Calculated properties

Crystal, Space group, Case, Functional, Remark, Result
bare Ir(111) surface, -, "surface Ir atom (bonded to H and 9 Ir, and to C of the adsorbate; 0.1 Å above the adsorbate-free surface's top heavy atom) beside reacted dicobalt hexacarbonyl tert-butylacetylene (split into C10H9Co2O4 (on Ir), 2 × CO (on Ir) and H (on Ir)), coverage 0.63 per nm²", r2SCAN on r2SCAN+rVV10 geometries, other products may be lower, "initial-state Bader charge of Ir (no core hole) 0.11 e; net Bader charge of the core-ionized iridium atom, core-hole charge included -0.05 e"
quartz (SiO2), #154, "Sn at the Si position complexed with Mg at the Si position, charge -1, spin 1/2, about C1 symmetry, nucleus: Mg with 4 O at 1.82 to 2.01 Å, part of the defect, 2.01 Å from the atom with the most spin", r2SCAN on HSE06 geometries, "HSE06, which gave the structure, may spread the hole too far; the isotropic part lacks core polarization", ²⁵Mg isotropic hyperfine coupling constant 3.46 MHz; anisotropic ²⁵Mg hyperfine coupling constant b (A∥ = a + 2b) -0.15 MHz